Computed values

r²SCAN run on Ni in bcc Mo at the Σ = 3 symmetric tilt boundary, GB plane (111), rotation axis [1-10], substituting for Mo 1.9 Å from the boundary plane, one solute atom per 0.69 nm² (remark: this method missed its lab check) finished: segregation energy from a substitutional site in bulk Mo (negative if bound) = -0.34 eV